First-principles data

At the r2SCAN level, a nearest-neighbor Zn(Cu)–Hᵢ pair in cuprite (copper(I) oxide) (charge 0, C1 but nearly Cs symmetry, local vibrational mode: the 3rd highest of 3, in a phonon gap) (remark: the structure may be metastable in r2SCAN; may lie within the host's longitudinal optical band) shows a kinetic energy distribution (KED) fraction for the H atom in the defect of 0.56, a largest single-atom fractional contribution to the kinetic energy of the mode among 3 nearby oxygen atoms of 0.14, a modal KE fraction (nearby O, 2nd highest value of 3) of 0.08, a squared amplitude of the normalized mass-weighted eigenvector on a nearby O atom (3rd largest value among 3 such atoms) of 0.07 and a displacement angle θ relative to ⟨110⟩ (defect H) of 2 degrees.

According to DD-RSH-CAM, Pd(Bi) in BiSbTe₃ in P2/m, no. 10 (an ordered alloy) (remark: an unsure finite-size correction; spin-orbit coupling matters here, and is left out; less sure for a partly filled d or f shell; a less sure level; this method missed its lab check) has an E(0/-) - E_VBM of 0.01 eV and an E_CBM - E(0/-) of 0.46 eV.

At the binary-encounter-Bethe (BEB) theory on Hartree-Fock orbitals with an ωB97M-V threshold level, gaseous PH(NEt2)2 (name: bis(diethylamino)phosphine) (remark: not checked against measurements) shows an energy of the electron-impact ionisation cross-section maximum of 75 eV.

At the r2SCAN+rVV10 level, one triplet O2 molecule in TiSi₂O₆ in non-crystalline form (at one cell's bottleneck, in a ring of 2 Ti, 4 Si and 6 O atoms, centred 1.97 Å from the nearest atom of the undisturbed glass, closest contact O to O 2.52 Å) (remark: a learned potential made the glass; the search can miss sites where the gas takes an electron or reacts) shows a distance covered in the barrier-crossing hop of 5.9 Å, a max. net displacement of a matrix atom in the diffusion jump of 0.5 Å, a single-jump E_a from the less stable side (coarser settings) of 0.30 eV and a single-hop migration barrier from the deeper site (coarser settings) of 0.98 eV.

According to HSE06-D3(BJ)//r2SCAN+rVV10 with a CCSD(T) cluster correction, the etch step (*N)3SiF + HCl(g) → (*N)2SiClF + *NH (HCl breaking the Si-N back bond) on amorphous Si₃N₄ with NH₂ and NH surface densities of 4.3 and 4.3 nm⁻² (at the Si that starts bonded to F at 1.61, N at 1.74, N at 1.74 and N at 1.75 Å, whose 1.74 Å bond breaks, 1.16 nm² cell) (remark: not checked against measurements; its edge-sharing tetrahedra may be unusually reactive; one patch of a glass that a learned potential made; one site of one small amorphous model; the surface is metastable, as it has a lower form) has a reaction energy ΔE_r (product relative to isolated reactants) of -0.41 eV.

According to r2SCAN+rVV10, a Si atom (in C2H8NSi; bonded to 2 H and N, and to O of the surface) of reacted SiH3(NMe2) (split into C2H8NSi (on O) and H (on Si)) on amorphous SiO₂ after drying, with 1.4 free OH/nm² and exposed, strained Si centers (coverage 0.69 per nm²) (remark: one small patch, and a learned potential made the glass; the surface is metastable, as it has a lower form; other products may be lower) has a shortest Si–H bond of 1.48 Å, a distance from Si to its farthest bonded H neighbor of 1.50 Å, a Si–N bond length of 1.71 Å, a length of the Si-O bond to the substrate of 1.62 Å and a height z (z = 0 at the top heavy atom of the adsorbate-free surface) of -0.2 Å.

At the RPBE on rescaled r2SCAN geometries level, one He atom captured by the Al monovacancy in trinickel aluminide in Pm3̄m, no. 221 (He next to 12 Ni, including the vacancy's formation, He taken from He gas, removed Al referred to the pure element) (remark: not checked against measurements; run without spin, though r2SCAN would give the crystal moments) shows a solution energy without ZPE correction of 5.14 eV and a solution energy E_sol with r²SCAN ZPE of 5.21 eV.

According to r2SCAN-D4//ωB97X-D3(BJ), the gas-phase ligand exchange Hf(CH3O)4 + SiH3N(CH3)2 → Hf(N(CH3)2)(CH3O)3 + SiH3OCH3 (remark: not checked against measurements; the saddle lies below the separated products; part of the path wasn't followed, so the barrier may be higher) has an activation enthalpy ΔH‡ at 298 K relative to separated reactants (singlet pathway) of 20.2 kJ/mol.

According to r2SCAN+rVV10, Sc/W co-doped orthorhombic Pbcn Hf₀.₅Zr₀.₅O₂ with 6.25% Sc and 3.12% W on the cation sites (stress-free, one quasi-random Zr15Hf14Sc2WO64 cell) (remark: not checked against measurements) has a total energy difference with respect to the polar Pca2_1 polymorph of 73.1 meV per formula unit.

According to LAK on r2SCAN geometries, AlSb:Se (F-43m, N_Se = 2.7×10²⁰ cm⁻³, 1.56% of Sb sites) (periodic array of neutral dopants, at the undoped r2SCAN+rVV10 lattice, no spin-orbit coupling) (remark: not checked against measurements; its carriers are neither clearly free nor bound; the conduction band edge is ill-defined) has a ΔE of the lowest split CBM level (doped minus undoped) of -0.094 eV, a spectral weight carried by the lowest level arising from the conduction-band-edge splitting of 47 %, a ΔE_C on doping, 2nd-lowest sublevel of the split edge of 0.058 eV and a fraction of conduction-band-edge spectral weight in the second lowest of the split levels of 51 %.

At the HSE06 level, a nearest-neighbor Mg(Al)–Y(Al) pair in wurtzite aluminum nitride in P6₃mc, no. 186 (charge 0, spin 1/2, about Cs symmetry, nucleus: N with 2 Al at 1.87 to 1.88 Å, 1 Mg at 2.12 Å and 1 Y at 2.17 Å, with the most spin) shows a p-projected spin magnetization within the atom's PAW sphere of 0.469 electrons.

According to HSE06 ΔSCF on r2SCAN geometries, an O atom (neighbours Ga at 1.87 Å (which has 4 O), Zn at 1.88 Å (3 O), In at 2.07 Å (5 O); 3.83 Å from the defect) at an O vacancy (charge 0; the missing O was bonded to 2 In, 1 Ga and 1 Zn; nearest metals In at 1.8 Å, Zn at 1.9 Å, In at 2.3 Å, Zn at 3.2 Å and Ga at 3.2 Å) in amorphous 1:3:2 indium-gallium-zinc oxide (remark: not checked against measurements; a learned potential made the glass; includes a lasting rearrangement of the glass) has an O 1s core-level shift (CLS) from the mean O binding energy in the pristine film of -0.36 eV.

According to PBEsol + harmonic transition-state theory on rescaled r2SCAN geometries and vibrations, Oᵢ diffusion in molybdenum mononitride in Pnma, no. 62 (at rest O takes a site of N and pushes that atom out, in the fastest direction, along [010], under 1 bar each of H2O and H2, as if the solution stayed dilute and no compound formed) (remark: not checked against measurements; the defect's cell may have distorted, which slightly raises its energy; the lowest interstitial has a host atom off its site, which may take a high barrier to reach; in the undisturbed crystal it would dissolve less, bind to vacancies much more strongly and perhaps move faster; the small cell strains the saddle, raising its energy; one saddle of the network is mostly a move of host atoms, with an assumed prefactor; one hop wasn't confirmed by a DFT saddle, so a barrier may be higher; a lower path may have been missed; reaching this path from the most stable site may cost more) has a log10 permeability in atoms/(m·s) at 100 °C of -65.8, a log10 permeability in atoms/(m·s) at 400 °C of -27.6 and a log10 permeability in atoms/(m·s) at 800 °C of -9.8.

According to HSE06-D3(BJ)//r2SCAN+rVV10, the reaction Si-H* + AlMe2Cl → Si-Me* + AlHMeCl (ligand's swap with surface hydrogen) on Si(100)-(2×1):H (one H per dimer atom) (1.18 nm² cell) (remark: its k-points omit Γ, so the gap may be too wide) has an E_LUMO of the reacted slab vs. vacuum (any gas-phase product removed) of -3.22 eV.

At the PBEsol on HSE06 geometries level, N on O's site next to N on O's site in bixbyite In2O3 in Ia-3 (charge +2, spin 1, about C2 symmetry, nucleus: In with 6 O at 2.12 to 2.23 Å, 4.83 Å from the atom with the most spin, mean of 2 alike) (remark: the isotropic part lacks core polarization) shows an A_iso(¹¹⁵In) of 14.6 MHz and an axial hyperfine parameter b for indium-115 (with A∥ = a + 2b) of 0.69 MHz.

According to RPBE//r2SCAN+rVV10, the etch step (*Ge)(*GeH)2GeF + F2(g) → (*Ge)(*GeH)GeF2 + *GeHF (F2 breaking the Ge-Ge chain bond) on H-terminated Ge(110) (one H per surface Ge atom) (1.36 nm² cell) (remark: not checked against measurements; the molecule's second half may instead land elsewhere or escape) has a reaction energy ΔE_r (product relative to isolated reactants) of -4.70 eV.